## N2H4* → 2 NH2* on Cp-precovered Mo(110) (1.7 Cp/nm²), surface cell area 1.75 nm²
RPBE//rev-vdW-DF2 results
activation barrier from the adsorbed reactant: 0.22 eV
reverse activation barrier from the separately adsorbed products: 2.88 eV

## bond scission of adsorbed CH3CH2CH2 that gives CH3CH2CH* and H* on ruthenium (0001)
RPBE//rev-vdW-DF2 results
activation barrier from the adsorbed reactant: 0.09 eV